Computed values

TlGaTi₂S₆ [Pmm2, orthorhombic], -1% uniaxial strain along [100] by DFT-PBEsol => computed Eg 0.2 eV
RuNiGe₂ [Pmn2₁, orthorhombic] by rSCAN => computed Eg 0.0 eV
Zn₂AsI [P3m1, trigonal] by r2SCAN+D3(BJ) => computed Eg 0.7 eV
TaVO₅ [Pm, monoclinic], at 20 GPa by GW (G0W0@PBE) => computed Eg 2.5 eV